{"compound": "Bi3GaS6", "space_group": "Cmc21, #36", "method": "r2SCAN+rVV10", "ΔEf [eV/atom]": -0.51}
{"compound": "SrLa2Cr2O7", "space_group": "I4/mmm, #139", "method": "r2SCAN+U", "ΔEf [eV/atom]": -3.17}
{"compound": "La2RhZn", "space_group": "P2/m", "method": "DFT-r2SCAN", "ΔEf [eV/atom]": -0.52}
{"compound": "SrCa11", "space_group": "P6/mmm, #191", "method": "DFT-r2SCAN", "ΔEf [eV/atom]": 0.03}
{"compound": "La2Al2GeS8", "space_group": "Cmc21, #36", "method": "DFT-r2SCAN", "ΔEf [eV/atom]": -1.58}
{"compound": "ordered W0.5Mo0.5Te2", "space_group": "P-6m2, #187", "method": "r2SCAN+rVV10", "ΔEf [eV/atom]": -0.20}
{"compound": "LaYPtGa", "space_group": "Amm2, #38", "method": "DFT-r2SCAN", "ΔEf [eV/atom]": -0.95}
{"compound": "Tl4GeCl6", "space_group": "Cc, #9", "method": "r2SCAN+rVV10", "ΔEf [eV/atom]": -1.11}